{"formula": "magnesium oxide MgO2", "sg": "Pbca, #61", "xc": "DFT-r2SCAN", "formation energy from the elements [eV/atom]": -1.9, "expt.": "MgO2 (Pa-3): formation enthalpy = -148.9 kcal/mol (298 K)"}
{"formula": "cesium tin bismuth phosphide Cs5SnBi2P", "sg": "Pnma, #62", "xc": "r2SCAN+rVV10", "formation energy from the elements [eV/atom]": -0.5}
{"formula": "Ta4NbRe3", "sg": "P4/mmm", "xc": "DFT-PBEsol", "formation energy from the elements [eV/atom]": -0.3}
{"formula": "calcium yttrium selenide CaY3Se4", "sg": "Pm-3m, #221", "xc": "DFT-r2SCAN", "formation energy from the elements [eV/atom]": -2.1}
{"formula": "titanium tin telluride Ti4SnTe", "sg": "I4mm, #107", "xc": "r2SCAN+rVV10", "formation energy from the elements [eV/atom]": -0.5}
{"formula": "NaZn4AuSc2O8", "sg": "R-3m, #166", "xc": "DFT-PBEsol", "formation energy from the elements [eV/atom]": -2.0}
{"formula": "LiSrAgSiS4", "sg": "I-4, #82", "xc": "HSE06+D3", "formation energy from the elements [eV/atom]": -1.3}
{"formula": "tantalum molybdenum nitride TaMoN2", "sg": "P-6m2, #187", "xc": "DFT-r2SCAN", "formation energy from the elements [eV/atom]": -0.8}
{"formula": "ZnSnP2O7", "sg": "P-1, #2", "xc": "DFT-HSE06", "formation energy from the elements [eV/atom]": -2.0}
{"formula": "LiCd3 intermetallic", "sg": "Pm-3m, #221", "xc": "DFT-r2SCAN", "formation energy from the elements [eV/atom]": -0.2}
{"formula": "protactinium germanide PaGe3", "sg": "Pm-3m, #221", "xc": "DFT-r2SCAN", "formation energy from the elements [eV/atom]": -0.4}
{"formula": "K2Cu3S2Br", "sg": "R-3m, #166", "xc": "r2SCAN+rVV10", "formation energy from the elements [eV/atom]": -0.9}
{"formula": "platinum selenide PtSe", "sg": "P4_2/mmc, #131", "xc": "r2SCAN+D4", "formation energy from the elements [eV/atom]": -0.4}
{"formula": "Zr3C2Cl2", "sg": "P6_3/mmc, #194", "xc": "DFT-r2SCAN", "formation energy from the elements [eV/atom]": -1.5}
{"formula": "praseodymium titanium nitride PrTiN2", "sg": "Pmmn, #59", "xc": "DFT-r2SCAN", "formation energy from the elements [eV/atom]": -1.7}
{"formula": "Ta4Si2C5", "sg": "R-3m", "xc": "DFT-PBEsol", "formation energy from the elements [eV/atom]": -0.4}